Calculated properties

Compound & Space group & Method & Heat of formation [eV/atom] \\
\hline
BaCuSnSb & Cmcm & PET-MAD-S 1.6 (machine-learned potential) & -0.6 \\